DFT results

neutral Co atom interacting with a neutral Ge atom in vacuum, lowest state found, referenced to the free atoms | scalar-relativistic ωB97M-V (remark: not checked against measurements) | interaction energy (2 Å apart) -1.433 eV
an isolated pair of neutral P atoms, lowest electronic state found, relative to the separate atoms | scalar-relativistic MP2 (remark: not checked against measurements) | interaction energy (0.9 Å apart) 91.74 eV | interaction energy (1 Å apart) 61.61 eV | interaction energy (1.1 Å apart) 39.78 eV | interaction energy (1.2 Å apart) 23.82 eV | interaction energy (1.3 Å apart) 12.67 eV | interaction energy (1.4 Å apart) 5.238 eV
an isolated pair of neutral Ca and W atoms, lowest electronic state found, relative to the separate atoms | scalar-relativistic LDA (remark: not checked against measurements; lacks spin-orbit coupling, which matters here) | interaction energy (1 Å apart) 136.0 eV | interaction energy (1.1 Å apart) 85.71 eV | interaction energy (1.2 Å apart) 54.76 eV | interaction energy (1.3 Å apart) 34.61 eV | interaction energy (1.4 Å apart) 21.07 eV | interaction energy (1.5 Å apart) 12.36 eV
neutral B atom interacting with a neutral Br atom in vacuum, lowest state found, referenced to the free atoms | scalar-relativistic r2SCAN (remark: not checked against measurements) | interaction energy (0.4 Å apart) 755.9 eV | interaction energy (0.45 Å apart) 545.6 eV | interaction energy (0.5 Å apart) 401.6 eV | interaction energy (0.6 Å apart) 231.6 eV | interaction energy (0.7 Å apart) 143.3 eV | interaction energy (0.8 Å apart) 91.58 eV
neutral Si atom interacting with a neutral Sc atom in vacuum, lowest state found, referenced to the free atoms | scalar-relativistic MP2 (remark: not checked against measurements) | interaction energy (1 Å apart) 75.05 eV | interaction energy (1.1 Å apart) 47.49 eV | interaction energy (1.2 Å apart) 30.25 eV | interaction energy (1.3 Å apart) 19.17 eV | interaction energy (1.4 Å apart) 12.20 eV | interaction energy (1.5 Å apart) 7.696 eV
neutral Zn atom interacting with a neutral Tl atom in vacuum, lowest state found, referenced to the free atoms | scalar-relativistic CCSD(T) (remark: not checked against measurements; lacks spin-orbit coupling, which matters here) | interaction energy (1.8 Å apart) 6.353 eV | interaction energy (2 Å apart) 2.627 eV | interaction energy (2.2 Å apart) 0.967 eV | interaction energy (2.4 Å apart) 0.233 eV | interaction energy (2.6 Å apart) -0.072 eV
neutral Cs atom interacting with a neutral Ir atom in vacuum, lowest state found, referenced to the free atoms | scalar-relativistic ωB97M-V (remark: not checked against measurements; lacks spin-orbit coupling, which matters here) | interaction energy (1.2 Å apart) 134.3 eV | interaction energy (1.3 Å apart) 84.93 eV | interaction energy (1.4 Å apart) 53.47 eV | interaction energy (1.5 Å apart) 33.22 eV | interaction energy (1.6 Å apart) 20.11 eV | interaction energy (1.8 Å apart) 6.258 eV
neutral N atom interacting with a neutral Pt atom in vacuum, lowest state found, referenced to the free atoms | scalar-relativistic LDA (remark: not checked against measurements) | interaction energy (0.5 Å apart) 827.6 eV | interaction energy (0.6 Å apart) 453.2 eV | interaction energy (0.7 Å apart) 249.3 eV
an isolated pair of neutral Co and Mo atoms, lowest electronic state found, relative to the separate atoms | scalar-relativistic ωB97M-V (remark: not checked against measurements) | interaction energy (1.2 Å apart) 35.01 eV | interaction energy (1.3 Å apart) 20.09 eV | interaction energy (1.4 Å apart) 11.40 eV | interaction energy (1.5 Å apart) 6.482 eV | interaction energy (1.6 Å apart) 3.721 eV | interaction energy (1.8 Å apart) 1.376 eV
neutral Sn atom interacting with a neutral Pt atom in vacuum, lowest state found, referenced to the free atoms | scalar-relativistic PBE0 (remark: not checked against measurements) | interaction energy (0.9 Å apart) 492.3 eV | interaction energy (1 Å apart) 311.8 eV
an isolated pair of neutral N and Ca atoms, lowest electronic state found, relative to the separate atoms | scalar-relativistic MP2 (remark: not checked against measurements) | interaction energy (0.1 Å apart) 10341.8 eV | interaction energy (0.125 Å apart) 7266.1 eV | interaction energy (0.15 Å apart) 5366.1 eV | interaction energy (0.2 Å apart) 3177.4 eV | interaction energy (0.25 Å apart) 2002.5 eV | interaction energy (0.3 Å apart) 1327.2 eV
neutral Ar atom interacting with a neutral Nb atom in vacuum, lowest state found, referenced to the free atoms | scalar-relativistic LDA (remark: not checked against measurements) | interaction energy (2 Å apart) 1.435 eV | interaction energy (2.2 Å apart) 0.225 eV | interaction energy (2.4 Å apart) -0.176 eV | interaction energy (2.6 Å apart) -0.248 eV | interaction energy (2.8 Å apart) -0.216 eV